B2 AuZn / revPBE / density of states within about 0.4 eV of the Fermi level 0.233 states/eV per atom
NbW2 (Cmmm), (010) surface, 4.5 Å film / RPBE / work function 4.51 eV